DFT results

Calculations on diffusion of the pair of substitutional S and a vacancy on Si sites along the (114)[1-10] symmetric tilt grain boundary in C11b WSi2 with r2SCAN (remark: not checked against measurements) yield a segregation energy from the same defect in bulk WSi2 (negative if bound) of -2.73 eV.